Simulation summary

Q: What does rev-vdW-DF2 give for the reaction Zn(Me-amd)* → Zn* + Me-amd* on Ir(111) (Me-amd: N,N'-dimethylacetamidinate) (remark: this method missed its lab check; no saddle was found on the path)?
A: The activation energy along the proposed path, from the adsorbed reactant is 0.00 eV.

Task: estimate the optB88-vdW//rev-vdW-DF2 result for decomposition of adsorbed Al(CH3)Cl to adsorbed AlCl and adsorbed CH3 on the Ru(0001) surface (remark: the same calculation in rev-vdW-DF2 missed its lab check; no saddle was found on the path).
Answer: activation energy along the proposed path, from the adsorbed reactant 0.26 eV

Q: What does rev-vdW-DF2 give for Mo(NH)F2* → Mo(HF)NF* on the Mo/N-terminated β-Mo2N(001) surface (remark: this method missed its lab check; no saddle, and the path may rise further; the top lies below the separated reactants or products)?
A: The activation energy along the proposed path, from the adsorbed reactant is 1.58 eV.

Q: What does r2SCAN+rVV10//rev-vdW-DF2 give for cyclo[CH(SiI)CHCHCHCH]* to cyclo[CH(Si)CHCHCHCH]* + I* over Si-terminated C54-TiSi2(111) (remark: the same calculation in rev-vdW-DF2 missed its lab check; no saddle, as the path falls straight to the products)?
A: The activation energy along the proposed path, from the adsorbed reactant is 0.25 eV.

Task: estimate the r2SCAN+rVV10//rev-vdW-DF2 result for SiH3Cl* dissociation to SiH2Cl* + H* at the (110) surface of molybdenum (remark: the same calculation in rev-vdW-DF2 missed its lab check; it probably has a faster way to split; no saddle, as the path falls straight to the products).
Answer: activation energy along the proposed path, from the adsorbed reactant 0.09 eV and peak energy of the proposed reaction pathway with respect to the gaseous reactant -2.75 eV

Task: estimate the rev-vdW-DF2 result for the dissociation of adsorbed ScCl2 to adsorbed ScCl and Cl on Sc/Si-terminated ScSi(010) (unit cell with c < a < b) (remark: this method missed its lab check; the program warned about an electronic state; no saddle was found on the path).
Answer: activation energy along the proposed path, from the adsorbed reactant 0.93 eV

Task: estimate the RPBE//rev-vdW-DF2 result for the elementary step Rh(PF3)* + * → Rh* + PF3* on Rh(211) (remark: no saddle, as the path falls straight to the products).
Answer: activation energy along the proposed path, from the adsorbed reactant 0.15 eV

Q: What does RPBE//rev-vdW-DF2 give for the decomposition of chemisorbed or physisorbed Al(C2H5)2Cl to surface-bound Al(C2H5)2 and Cl on Al/Sc-terminated Al3Sc(111) (remark: no saddle was found on the path)?
A: The activation energy along the proposed path, from the adsorbed reactant is 0.16 eV and the peak energy of the proposed reaction pathway with respect to the gaseous reactant is -0.35 eV.

Task: estimate the rev-vdW-DF2 result for the surface reaction Hf(NH)Cl3(ads) → Hf(HCl)NCl2(ads) on HfN(100) with Hf/N termination (remark: this method missed its lab check; the program warned about an electronic state; probably too high; no saddle, and the path may rise further).
Answer: activation energy along the proposed path, from the adsorbed reactant 3.15 eV

Task: estimate the optB88-vdW//rev-vdW-DF2 result for Al(CH3)3Cl* → Al(CH3)3* + Cl* on the Al-terminated θ-CuAl2(001) surface (remark: the same calculation in rev-vdW-DF2 missed its lab check; no saddle, as the path falls straight to the products).
Answer: activation energy along the proposed path, from the adsorbed reactant 0.28 eV

Task: estimate the RPBE//rev-vdW-DF2 result for the decomposition of chemisorbed or physisorbed AlClI3 to surface-bound AlI3 and Cl on Al/Ni-terminated NiAl(110) (remark: an adsorbate has partly split; no saddle was found on the path).
Answer: activation energy along the proposed path, from the adsorbed reactant 0.74 eV

Task: estimate the optB88-vdW//rev-vdW-DF2 result for the reaction Ru(Me-amd)(CO)2* → Ru(CO)2* + Me-amd* on Al-terminated RuAl(100) (Me-amd: N,N'-dimethylacetamidinate) (remark: the same calculation in rev-vdW-DF2 missed its lab check; no saddle, as the path falls straight to the products; the top lies below the separated reactants or products).
Answer: activation energy along the proposed path, from the adsorbed reactant -0.10 eV

Task: estimate the r2SCAN+rVV10//rev-vdW-DF2 result for the dissociation step *Ni(CO)2 → *Ni(CO) + *CO on the (111) facet of NiSi terminated by both Ni and Si (remark: the same calculation in rev-vdW-DF2 missed its lab check; no saddle was found on the path).
Answer: activation energy along the proposed path, from the adsorbed reactant 0.09 eV

Q: What does RPBE//rev-vdW-DF2 give for the reaction Ti(N(CH3)2)2(NH3)Cl2* → Ti(N(CH3)2)2(HCl)(NH2)Cl* on N/Ti-terminated TiN(100) (remark: probably too high; no saddle, and the path may rise further)?
A: The activation energy along the proposed path, from the adsorbed reactant is 2.96 eV.

Q: What does RPBE//rev-vdW-DF2 give for the reaction Al(CH3CH(CH2)CH3)F2* → AlF2* + CH3CH(CH2)CH3* on Al-terminated Al3Ti(110) (remark: an earlier saddle may be higher; no saddle was found on the path)?
A: The activation energy along the proposed path, from the adsorbed reactant is 0.50 eV and the peak energy of the proposed reaction pathway with respect to the gaseous reactant is -0.56 eV.

Task: estimate the optB88-vdW//rev-vdW-DF2 result for the reaction NiF2* → NiF* + F* on Ni-terminated δ-Ni2Si(100) (axes b < a < c) (remark: the same calculation in rev-vdW-DF2 missed its lab check; a pose with a barely broken bond is lower; no saddle, as the path falls straight to the products; the top lies below the separated reactants or products).
Answer: activation energy along the proposed path, from the adsorbed reactant -0.03 eV

Task: estimate the RPBE//rev-vdW-DF2 result for the surface reaction Mo(CO)2_ads → Mo(CO)_ads + CO_ads on Mo3Si(110), Si termination (remark: no saddle, as the path falls straight to the products).
Answer: activation energy along the proposed path, from the adsorbed reactant 0.58 eV

Task: estimate the optB88-vdW//rev-vdW-DF2 result for the bond scission step SiI2N(C(CH3)(NCH3))(CH3)* → SiIN(C(CH3)(NCH3))(CH3)* + I* on the Si termination of NiSi2(111) (remark: the same calculation in rev-vdW-DF2 missed its lab check; no saddle was found on the path).
Answer: activation energy along the proposed path, from the adsorbed reactant 0.00 eV

Q: What does RPBE//rev-vdW-DF2 give for the reaction Co(Me-amd)2* → Co(Me-amd)* + Me-amd* on Si-terminated CoSi2(111) (Me-amd: N,N'-dimethylacetamidinate) (remark: no saddle, as the path falls straight to the products)?
A: The activation energy along the proposed path, from the adsorbed reactant is 0.08 eV and the peak energy of the proposed reaction pathway with respect to the gaseous reactant is -1.70 eV.

Task: estimate the r2SCAN+rVV10//rev-vdW-DF2 result for the reaction AlH(EtCp)* → AlH* + (EtCp)* on Al/Co-terminated CoAl(110) (remark: the same calculation in rev-vdW-DF2 missed its lab check; the energy of spin polarization is rev-vdW-DF2's; no saddle, and the path may rise further; the slab's lower magnetic state isn't used).
Answer: activation energy along the proposed path, from the adsorbed reactant 0.93 eV

Q: What does optB88-vdW//rev-vdW-DF2 give for the reaction Ti(CH3C(CH2)CH3)Br3* → TiBr3* + CH3C(CH2)CH3* on Al-terminated γ-TiAl(110) (remark: the same calculation in rev-vdW-DF2 missed its lab check; the barrier may be far too high, as the path may not begin at the reactant's lowest pose; no saddle, as the path falls straight to the products)?
A: The activation energy along the proposed path, from the adsorbed reactant is 0.25 eV.

Q: What does r2SCAN+rVV10//rev-vdW-DF2 give for the dissociation step *Al(CH3)Cl → *AlCl + *CH3 on the (110) facet of IrAl terminated by both Al and Ir (remark: the same calculation in rev-vdW-DF2 missed its lab check; no saddle was found on the path)?
A: The activation energy along the proposed path, from the adsorbed reactant is 0.21 eV.

Task: estimate the rev-vdW-DF2 result for the reaction IrH(PF3)4* → IrH(PF3)3* + PF3* on Si-terminated IrSi(011) (axes b < a < c) (remark: this method missed its lab check; no saddle, as the path falls straight to the products).
Answer: activation energy along the proposed path, from the adsorbed reactant 0.36 eV and peak energy of the proposed reaction pathway with respect to the gaseous reactant -0.59 eV

Task: estimate the optB88-vdW//rev-vdW-DF2 result for the loss of CH3* from Al(CH3)* to leave Al* on the W(110) facet (remark: the same calculation in rev-vdW-DF2 missed its lab check; no saddle, as the path falls straight to the products).
Answer: activation energy along the proposed path, from the adsorbed reactant 0.73 eV

Q: What does rev-vdW-DF2 give for the dissociation of SiH2Cl* into SiHCl* and H* on Si-terminated hexagonal MoSi2(10-11) (remark: this method missed its lab check; a pose with a barely broken bond is lower; no saddle, as the path falls straight to the products)?
A: The activation energy along the proposed path, from the adsorbed reactant is 0.02 eV.

Task: estimate the rev-vdW-DF2 result for the reaction Ru(Me-amd)2(CO)2* → Ru(Me-amd)2(CO)* + CO* on Ru/Si-terminated CsCl-type RuSi(110) (Me-amd: N,N'-dimethylacetamidinate) (remark: this method missed its lab check; no saddle, as the path falls straight to the products; the top lies below the separated reactants or products).
Answer: activation energy along the proposed path, from the adsorbed reactant -0.08 eV and peak energy of the proposed reaction pathway with respect to the gaseous reactant -1.06 eV

Q: What does rev-vdW-DF2 give for the surface reaction MoO(OH)Cl2_ads → MoOCl2_ads + OH_ads on Mo5Si3(110), Si termination (remark: this method missed its lab check; a bond is so stretched that an adsorbate may be little more than its pieces; the barrier may be far too high, as the path may not begin at the reactant's lowest pose; no saddle, as the path falls straight to the products)?
A: The activation energy along the proposed path, from the adsorbed reactant is 0.45 eV.

Task: estimate the r2SCAN+rVV10//rev-vdW-DF2 result for the reaction Al(CH3CH(CH2)CH3)2(CH2CHCH2)* → Al(CH3CH(CH2)CH3)2* + CH2CHCH2* on Al/Rh-terminated RhAl(110) (remark: the same calculation in rev-vdW-DF2 missed its lab check; a bond is so stretched that an adsorbate may be little more than its pieces; the barrier may be far too high, as the path may not begin at the reactant's lowest pose; the path may not begin at the reactant's pose; no saddle was found on the path).
Answer: activation energy along the proposed path, from the adsorbed reactant 0.38 eV